Calculations on the reaction HN(CH3)2* → CH3NHCH2* + H* on Ni-terminated δ-Ni2Si(100) (axes b < a < c) with harmonic transition-state theory on optB88-vdW//rev-vdW-DF2 (remark: the same calculation in rev-vdW-DF2 missed its lab check on barriers) yield a lg(k_fwd/s⁻¹) at 200 °C of 1.6, a lg(k_fwd/s⁻¹) at 300 °C of 3.5, a lg(k_fwd/s⁻¹) at 400 °C of 4.8, a log10 of the reverse rate coefficient in s⁻¹ per surface site at 300 °C, for unit coverages of the reacting species of 8.4 and a log10 of the reaction probability per incident gas molecule at 300 °C of -0.5.

With harmonic transition-state theory on optB88-vdW//rev-vdW-DF2, we obtain for the reaction CCHC* → CHC* + C* on Si/Ti-terminated C54-TiSi2(131) (axes a < b < c) (remark: the same calculation in rev-vdW-DF2 missed its lab check on barriers; the barrier may be too low, as DFT didn't follow the whole path) a lg(k_fwd/s⁻¹) at 200 °C of -1.6, a lg(k_fwd/s⁻¹) at 300 °C of 1.1 and a lg(k_fwd/s⁻¹) at 400 °C of 2.9.

Calculations on *CH3CO → *CH3C + *O over Mo(321) with harmonic transition-state theory on r2SCAN+rVV10//rev-vdW-DF2 (remark: the same calculation in rev-vdW-DF2 missed its lab check on barriers) yield a lg(k_fwd/s⁻¹) at 200 °C of 10.0, a lg(k_fwd/s⁻¹) at 300 °C of 10.5, a lg(k_fwd/s⁻¹) at 400 °C of 10.9 and a log10 of the reverse rate coefficient in s⁻¹ per surface site at 300 °C, for unit coverages of the reacting species of -3.7.

Calculations on the reaction tmm* + O* → CH2C(CH)CH2* + OH* on Ru(0001) (tmm: trimethylenemethane) with harmonic transition-state theory on r2SCAN+rVV10//rev-vdW-DF2 (remark: the same calculation in rev-vdW-DF2 missed its lab check on barriers) yield a log10 of the forward rate coefficient in s⁻¹ per surface site at 200 °C, for unit coverages of the reactants of -5.8, a log10 of the forward rate coefficient in s⁻¹ per surface site at 300 °C, for unit coverages of the reactants of -2.5, a log10 of the forward rate coefficient in s⁻¹ per surface site at 400 °C, for unit coverages of the reactants of -0.1 and a log10 of the reverse rate coefficient in s⁻¹ per surface site at 300 °C, for unit coverages of the reacting species of 4.7.

Calculations on the step SiCH3(ad) + H(ad) → CH4(ad) + Si(ad) on the Si termination of PtSi(011) in the b < a < c cell setting with harmonic transition-state theory on r2SCAN+rVV10//rev-vdW-DF2 (remark: the same calculation in rev-vdW-DF2 missed its lab check on barriers) yield a log10 of the forward rate coefficient in s⁻¹ per surface site at 200 °C, for unit coverages of the reactants of -8.8, a log10 of the forward rate coefficient in s⁻¹ per surface site at 300 °C, for unit coverages of the reactants of -5.0, a log10 of the forward rate coefficient in s⁻¹ per surface site at 400 °C, for unit coverages of the reactants of -2.4 and a log10 of the reverse rate coefficient in s⁻¹ per surface site at 300 °C, for unit coverages of the reacting species of 0.4.

Calculations on hydrogenation of the surface acac ligand to Hacac* by CH3OH*, leaving CH3O*, on Rh(111) (Hacac: acetylacetone (enol), acac: acetylacetonate) with harmonic transition-state theory on RPBE//rev-vdW-DF2 (remark: a lower minimum lies just before the saddle) yield a log10 of the forward rate coefficient in s⁻¹ per surface site at 200 °C, for unit coverages of the reactants of 6.9, a log10 of the forward rate coefficient in s⁻¹ per surface site at 300 °C, for unit coverages of the reactants of 7.6 and a log10 of the forward rate coefficient in s⁻¹ per surface site at 400 °C, for unit coverages of the reactants of 8.1.

Calculations on the reaction Ir(Cp)* + O* → Ir* + cyclo[CH(O)CHCHCHCH]* on Ir(111) with harmonic transition-state theory on optB88-vdW//rev-vdW-DF2 (remark: the same calculation in rev-vdW-DF2 missed its lab check on barriers; the saddle is only one stage's, and another may be higher; a much lower path may exist; DFT didn't follow the whole path) yield a log10 of the forward rate coefficient in s⁻¹ per surface site at 200 °C, for unit coverages of the reactants of -14.9, a log10 of the forward rate coefficient in s⁻¹ per surface site at 300 °C, for unit coverages of the reactants of -10.4, a log10 of the forward rate coefficient in s⁻¹ per surface site at 400 °C, for unit coverages of the reactants of -7.3 and a log10 of the reverse rate coefficient in s⁻¹ per surface site at 300 °C, for unit coverages of the reacting species of 0.8.

With harmonic transition-state theory on r2SCAN+rVV10//rev-vdW-DF2, we obtain for the reaction Ti(N(CH3)2)2(NH2)* → Ti(HN(CH3)2)(N(CH3)2)(NH)* on N/Ti-terminated TiN(100) (remark: the same calculation in rev-vdW-DF2 missed its lab check on barriers) a lg(k_fwd/s⁻¹) at 200 °C of -1.0, a lg(k_fwd/s⁻¹) at 300 °C of 1.5, a lg(k_fwd/s⁻¹) at 400 °C of 3.3 and a base-10 logarithm of the reverse reaction rate constant in s⁻¹ at 300 °C of 8.7.

With harmonic transition-state theory on RPBE//rev-vdW-DF2, we obtain for the decomposition of adsorbed SiI3CH3 to adsorbed SiI2CH3 and adsorbed I on silicon-terminated TiSi(210) (indexed with b < c < a) (remark: an adsorbate has partly split; the saddle is mainly another motion than the bond's breaking) a lg(k_fwd/s⁻¹) at 200 °C of 12.4, a lg(k_fwd/s⁻¹) at 300 °C of 12.4 and a lg(k_fwd/s⁻¹) at 400 °C of 12.4.

With harmonic transition-state theory on optB88-vdW//rev-vdW-DF2, we obtain for the reaction Ru(chd)(CO)3* → Ru(chd)(CO)2* + CO* on Ru/Si-terminated CsCl-type RuSi(110) (chd: 1,3-cyclohexadiene) (remark: the same calculation in rev-vdW-DF2 missed its lab check on barriers; DFT didn't follow the whole path; the saddle is mainly another motion than the bond's breaking) a lg(k_fwd/s⁻¹) at 200 °C of 9.3, a lg(k_fwd/s⁻¹) at 300 °C of 9.7, a lg(k_fwd/s⁻¹) at 400 °C of 10.0, a log10 of the reverse rate coefficient in s⁻¹ per surface site at 300 °C, for unit coverages of the reacting species of -8.6 and a log10 of the reaction probability per incident gas molecule at 300 °C of -1.7.

With harmonic transition-state theory on r2SCAN+rVV10//rev-vdW-DF2, we obtain for cleavage of chlorine from surface-bound SiCl3, with SiCl2 and Cl both staying adsorbed, on tetragonal MoSi2(112) terminated by silicon (remark: the same calculation in rev-vdW-DF2 missed its lab check on barriers) a lg(k_fwd/s⁻¹) at 200 °C of 9.3, a lg(k_fwd/s⁻¹) at 300 °C of 9.8, a lg(k_fwd/s⁻¹) at 400 °C of 10.2 and a log10 of the reverse rate coefficient in s⁻¹ per surface site at 300 °C, for unit coverages of the reacting species of 6.7.

Calculations on the reaction Ta((CH3)3CN)(NH2)* → Ta((CH3)3CNH)(NH)* on N-terminated ε-TaN(10-11) with harmonic transition-state theory on r2SCAN+rVV10//rev-vdW-DF2 (remark: the same calculation in rev-vdW-DF2 missed its lab check on barriers) yield a lg(k_fwd/s⁻¹) at 200 °C of -7.5, a lg(k_fwd/s⁻¹) at 300 °C of -4.0, a lg(k_fwd/s⁻¹) at 400 °C of -1.6 and a base-10 logarithm of the reverse reaction rate constant in s⁻¹ at 300 °C of -2.3.